First-principles data

Calculations on cubic perovskite SrMnO3 with r²SCAN (remark: the crystal is unstable) yield an exothermicity of the reaction with Mg(s) of 3.75 eV per Mg atom.
Calculations on hexagonal Hf2Se [P63/mmc, hexagonal] with r²SCAN yield an exothermicity of the reaction with Mg(s) of 0.15 eV per Mg atom and a weight gain in the first step of magnesium uptake of 5.6 %.
Calculations on orthorhombic MgCuGa [Amm2, orthorhombic] with r²SCAN (remark: the crystal is unstable) yield an exothermicity of the reaction with Mg(s) of 0.25 eV per Mg atom.
With r²SCAN, we obtain for Hf4N3 [R3m] an exothermicity of the reaction with Mg(s) of 0.00 eV per Mg atom and a weight gain in the first step of magnesium uptake of 0.0 %.